Calculated properties

According to DFT (r2SCAN), VAlO2 (space group R-3m) (remark: doubtful: the cells may be in different spin or electronic states, so their differences needn't come from the stated change) has a theoretical density of 4.376 g cm⁻³, a lattice parameter a of 2.794 Å and a unit-cell parameter c of 18.51 Å. At the DFT (r2SCAN) level, rhombohedral In3B2As4Sb (space group R3m, No. 160) shows a theoretical density of 5.550 g cm⁻³, an average nearest-neighbor distance ⟨dNN⟩ of 2.360 Å, a lattice parameter a of 4.015 Å, a unit-cell parameter c of 50.63 Å and an In-site bond length averaged over the 4 nearest neighbours of 2.625 Å. At the DFT (r2SCAN) level, orthorhombic Y2Cu2Zn (space group Immm, No. 71) shows a theoretical density of 6.290 g cm⁻³, an average nearest-neighbor distance ⟨dNN⟩ of 2.674 Å, a lattice parameter a of 4.259 Å, a b-axis length of 5.529 Å, a unit-cell parameter c of 8.303 Å and a Cu-site bond length averaged over the 10 nearest neighbours of 2.851 Å. According to DFT (r2SCAN), tetragonal Fe4Ag5 (space group I4/mmm, No. 139) has a theoretical density of 9.210 g cm⁻³, an average nearest-neighbor distance ⟨dNN⟩ of 2.570 Å, a lattice parameter a of 8.365 Å, a unit-cell parameter c of 3.931 Å and an Ag-site bond length averaged over the 12 nearest neighbours of 2.836 Å. At the DFT (r2SCAN) level, rhombohedral SrIn2P2 (space group R-3m, No. 166) shows a theoretical density of 4.760 g cm⁻³, an average nearest-neighbor distance ⟨dNN⟩ of 2.727 Å, a lattice parameter a of 4.128 Å, a unit-cell parameter c of 26.89 Å and a Sr-site bond length averaged over the 6 nearest neighbours of 3.082 Å. According to DFT (PBEsol), AuInPd (space group R-3m) has a theoretical density of 12.37 g cm⁻³, an average nearest-neighbor distance ⟨dNN⟩ of 2.725 Å, a lattice parameter a of 4.431 Å, a unit-cell parameter c of 19.80 Å and a Pd-site bond length averaged over the 4 nearest neighbours of 2.733 Å. According to DFT (r2SCAN), rhombohedral Ga3YN4 (space group R3m, No. 160) has a theoretical density of 5.683 g cm⁻³, an average nearest-neighbor distance ⟨dNN⟩ of 1.979 Å, a lattice parameter a of 3.299 Å, a unit-cell parameter c of 32.94 Å and an Y-site bond length averaged over the 4 nearest neighbours of 2.185 Å. According to DFT (r2SCAN), hexagonal Ni3Al2Bi (space group P-6m2, No. 187) has a theoretical density of 7.792 g cm⁻³, an average nearest-neighbor distance ⟨dNN⟩ of 2.495 Å, a lattice parameter a of 5.049 Å, a unit-cell parameter c of 4.238 Å and an Al-site bond length averaged over the 6 nearest neighbours of 2.534 Å.